Calculated properties

PET-OMat-S (machine-learned potential) gives orthorhombic Cd₅HgSTe₅ (Pmm2) (remark: without LO-TO splitting) a highest optical phonon frequency at Γ of 218 1/cm.
r2SCAN meta-GGA gives tetragonal Nb₅Ni₃ (P4/mmm) a formation energy per atom of -0.10 eV per atom.
Stillinger-Weber (force field) predicts that CdHg3STe3 (Amm2) (-1% biaxial strain in the (001) plane) has a volume of 31.1 Å³ per atom.
DFT (PBEsol) predicts that tetragonal Hf₅Ru₃ (P4/mmm) (using the Ti₅Ru₃ cell parameters) has a density of states N(E) averaged over approximately EF ± 0.2 eV of 0.539 states/eV per atom, a Hill shear modulus of 141.1 GPa, a Hill Young's modulus EH of 372.6 GPa, a second-order elastic constant C11 of 558.9 GPa, a second-order elastic constant C12 of 249.8 GPa and a second-order elastic constant C13 of 257.8 GPa.
r2SCAN meta-GGA gives Pd3Ni2GeSi4 (Amm2) a ρ of 7.189 g/cm^3, an average nearest-neighbor distance ⟨dNN⟩ of 2.447 angstrom, an a-axis length of 2.762 angstrom, a lattice parameter b of 3.679 angstrom, a c of 28.26 angstrom and an average distance from the Pd site to its first coordination shell of 2.667 angstrom.
r2SCAN+SOC gives FeRhPt (I4mm) (+3.6% shear strain between [001] and [100]) (remark: not the ground state) a net magnetization of 1.37 μ_B/atom.
HISS gives Mn6ZnSn (Pm) (remark: doubtful: the cells may be in different spin or electronic states, so their differences needn't come from the stated change) a net magnetization of 0.13 μ_B/atom.
mTASK gives monoclinic In₂Al₂Ga₂Te₅Se (Cm) a computed minimum direct band gap of 2.110 eV.